monoclinic Al2(SO4)(OH)3Cl·6H2O [C2/c, no. 15], conduction-band electrons by r²SCAN + SOC → highest power factor over relaxation time (300 K) 2.9 ×10¹⁰ W/(m K² s), highest power factor over relaxation time (600 K) 8.3 ×10¹⁰ W/(m K² s), highest power factor over relaxation time (900 K) 15 ×10¹⁰ W/(m K² s)
tetragonal AlVSbO6 [P42nm, no. 102] by r²SCAN+U → nearest neighbours (Al–O) 1.89 Å, nearest neighbours (V–O) 1.92 Å, nearest neighbours (Sb–O) 1.97 Å
cubic perovskite RbHgF3 by r²SCAN → formation energy -2.16 eV/atom
orthorhombic ScUS3 [Cmcm, no. 63] by r²SCAN → rms displacement along one axis at 0 K (Sc) 0.045 Å, rms displacement along one axis at 0 K (U) 0.032 Å, rms displacement along one axis at 0 K (S) 0.050 Å
triclinic AlVO4 (aluminium vanadate) [P-1, no. 2], holes in the valence band by r²SCAN + SOC (remark: The holes are so heavy that they may hop rather than move in bands, which the calculation assumes) → Seebeck coefficient at 900 K (doping 1e+18 per cm³) 791 μV/K, Seebeck coefficient at 900 K (doping 1e+19 per cm³) 593 μV/K, Seebeck coefficient at 900 K (doping 1e+20 per cm³) 394 μV/K, Seebeck coefficient at 900 K (doping 1e+21 per cm³) 197 μV/K
tetragonal MgInAlS4 [I-4, no. 82] by r²SCAN → nearest neighbours (Al–S) 2.25 Å, nearest neighbours (Mg–S) 2.46 Å, nearest neighbours (In–S) 2.48 Å
monoclinic EuAl3(BO3)4 (europium aluminum borate) [C2, no. 5] by r²SCAN and HSE06 → largest longitudinal e 1.50 C/m², largest longitudinal d 11.8 pC/N, largest shear d 41.6 pC/N, size of hydrostatic d 0.0 pC/N, largest longitudinal g 95.5 mV m/N, largest thickness coupling k2 5.1 %
rhombohedral Cu2MgO4 [R3m, no. 160], 300 K by r²SCAN → lattice thermal conductivity 13 W/(m K), isotopically pure lattice thermal conductivity 13 W/(m K), lattice thermal conductivity in 100 nm grains 7.1 W/(m K), lattice thermal diffusivity 4.1 mm²/s, isochoric heat capacity 3.17 MJ/(m³ K), heat capacity weighted anharmonic linewidth percent of frequency 1.3
LiCa2SiN3 [P21/c], holes by HSE06 + SOC → Seebeck coefficient at 900 K (doping 1e+18 per cm³) 818 μV/K, Seebeck coefficient at 900 K (doping 1e+19 per cm³) 620 μV/K, Seebeck coefficient at 900 K (doping 1e+20 per cm³) 421 μV/K, Seebeck coefficient at 900 K (doping 1e+21 per cm³) 221 μV/K
γ-CuBr [F-43m] by r²SCAN → strongest infrared line 132 cm-1, strongest infrared line's intensity 103 km/mol, total infrared intensity 103 km/mol, highest polar longitudinal frequency 158 cm-1; vs expt.: zone-centre LO phonon = 170 cm⁻¹ (zincblende, 40 K)
monoclinic Ca2WO5 [P21/c, no. 14], conduction-band electrons by HSE06 + SOC → highest power factor over relaxation time (300 K) 16 ×10¹⁰ W/(m K² s), highest power factor over relaxation time (600 K) 27 ×10¹⁰ W/(m K² s), highest power factor over relaxation time (900 K) 30 ×10¹⁰ W/(m K² s)
orthorhombic InAlN2 [Pmc21, no. 26] by r²SCAN → compliances at 0 K (S11) 4.23 1/TPa, compliances at 0 K (S22) 4.29 1/TPa, compliances at 0 K (S33) 3.65 1/TPa, compliances at 0 K (S12) -1.38 1/TPa, compliances at 0 K (S13) -0.75 1/TPa, compliances at 0 K (S23) -0.98 1/TPa
monoclinic RbUO3Cl [P21/m, no. 11] by r²SCAN → vibrational free energy (50 K) 47 meV/atom, vibrational free energy (100 K) 43 meV/atom, vibrational free energy (200 K) 24 meV/atom, vibrational free energy (298 K) -5 meV/atom, vibrational free energy (600 K) -130 meV/atom, vibrational free energy (1000 K) -354 meV/atom
monoclinic HfSnS4 [P2/m, no. 10], 600 K by r²SCAN+rVV10 → frequency below which heat is carried (50%) 36 cm-1, frequency below which heat is carried (90%) 114 cm-1
monoclinic SrNb2V2O11 [Cm, no. 8] by r²SCAN (remark: signs depend on the cell's orientation) → second-harmonic coefficient (d11) 3.62 pm/V, second-harmonic coefficient (d13) -1.57 pm/V, second-harmonic coefficient (d12) 1.08 pm/V, second-harmonic coefficient (d32) -0.97 pm/V, second-harmonic coefficient (d31) 0.75 pm/V, second-harmonic coefficient (d33) -0.22 pm/V
triclinic In3ZrF7 [P1, no. 1] by r²SCAN+rVV10 (remark: without LO-TO splitting) → highest zone-center phonon frequency 565 cm-1